Computed values

Compound  System  Theory  Average nearest-neighbor distance [angstrom]  Distance between the outermost atomic planes [angstrom]  Lattice constant a [angstrom]  Lattice parameter b [angstrom]  First-shell ⟨d⟩ at the Te site [angstrom]
Sb2Te3 (antimony tritelluride)  2D sheet  PBEsol  2.903  6.445  4.218  10.50  2.945